Computed values

Compound, Symmetry, Theory, Result
CoAl4, "Cmmm, #65", r2SCAN meta-GGA, ε_2 at 3 eV excluding the intraband (Drude) term 20; ε_2 at 5 eV excluding the intraband (Drude) term 8.4
Ti2NiPdAu2Al2, P-4m2, r2SCAN meta-GGA, ε_2 at 0.5 eV excluding the intraband (Drude) term 30; ε_2 at 0.75 eV excluding the intraband (Drude) term 38; ε_2 at 1 eV excluding the intraband (Drude) term 31; ε_2 at 1.25 eV excluding the intraband (Drude) term 19; ε_2 at 1.5 eV excluding the intraband (Drude) term 14; ε_2 at 2 eV excluding the intraband (Drude) term 13
Ir4PdAl5, "P4/mmm, #123", r2SCAN meta-GGA, ε_2 at 3 eV excluding the intraband (Drude) term 8.7; ε_2 at 5 eV excluding the intraband (Drude) term 7.9
SrCu4Zn8, "I4/mmm, #139", r2SCAN meta-GGA, ε_2 at 0.5 eV excluding the intraband (Drude) term 144; ε_2 at 0.75 eV excluding the intraband (Drude) term 84; ε_2 at 1 eV excluding the intraband (Drude) term 49; ε_2 at 1.25 eV excluding the intraband (Drude) term 29; ε_2 at 1.5 eV excluding the intraband (Drude) term 20; ε_2 at 2 eV excluding the intraband (Drude) term 13
Ba3ZnSi3, "Imm2, #44", r2SCAN meta-GGA, ε_2 at 0.5 eV excluding the intraband (Drude) term 8.3; ε_2 at 0.75 eV excluding the intraband (Drude) term 13; ε_2 at 1 eV excluding the intraband (Drude) term 16; ε_2 at 1.25 eV excluding the intraband (Drude) term 14; ε_2 at 1.5 eV excluding the intraband (Drude) term 16; ε_2 at 2 eV excluding the intraband (Drude) term 11
DyCuPb, "P6_3mc, #186", r2SCAN meta-GGA, ε_2 at 3 eV excluding the intraband (Drude) term 13; ε_2 at 5 eV excluding the intraband (Drude) term 9.7
La2Pd2Ge, "Immm, #71", r2SCAN meta-GGA, ε_2 at 3 eV excluding the intraband (Drude) term 10; ε_2 at 5 eV excluding the intraband (Drude) term 9.7
Zr5TiRh6, "C2/m, #12", r2SCAN meta-GGA, ε_2 at 0.5 eV excluding the intraband (Drude) term 51; ε_2 at 0.75 eV excluding the intraband (Drude) term 41; ε_2 at 1 eV excluding the intraband (Drude) term 34; ε_2 at 1.25 eV excluding the intraband (Drude) term 29; ε_2 at 1.5 eV excluding the intraband (Drude) term 26; ε_2 at 2 eV excluding the intraband (Drude) term 24
Mg4Rh2CuAu, "R-3m, #166", r2SCAN meta-GGA, ε_2 at 0.5 eV excluding the intraband (Drude) term 84; ε_2 at 0.75 eV excluding the intraband (Drude) term 22; ε_2 at 1 eV excluding the intraband (Drude) term 15; ε_2 at 1.25 eV excluding the intraband (Drude) term 14; ε_2 at 1.5 eV excluding the intraband (Drude) term 14; ε_2 at 2 eV excluding the intraband (Drude) term 10
Ba3Ga2Ge4, "C2/m, #12", r2SCAN meta-GGA, ε_2 at 0.5 eV excluding the intraband (Drude) term 28; ε_2 at 0.75 eV excluding the intraband (Drude) term 13; ε_2 at 1 eV excluding the intraband (Drude) term 8.5; ε_2 at 1.25 eV excluding the intraband (Drude) term 8.6; ε_2 at 1.5 eV excluding the intraband (Drude) term 9.2; ε_2 at 2 eV excluding the intraband (Drude) term 12
TiV3Ga2C2, "P3m1, #156", r2SCAN meta-GGA, ε_2 at 0.5 eV excluding the intraband (Drude) term 48; ε_2 at 0.75 eV excluding the intraband (Drude) term 32; ε_2 at 1 eV excluding the intraband (Drude) term 29; ε_2 at 1.25 eV excluding the intraband (Drude) term 25; ε_2 at 1.5 eV excluding the intraband (Drude) term 21; ε_2 at 2 eV excluding the intraband (Drude) term 19
Rh2CuSn4, R-3m, r2SCAN meta-GGA, ε_2 at 0.5 eV excluding the intraband (Drude) term 47; ε_2 at 0.75 eV excluding the intraband (Drude) term 40; ε_2 at 1 eV excluding the intraband (Drude) term 25; ε_2 at 1.25 eV excluding the intraband (Drude) term 18; ε_2 at 1.5 eV excluding the intraband (Drude) term 16; ε_2 at 2 eV excluding the intraband (Drude) term 16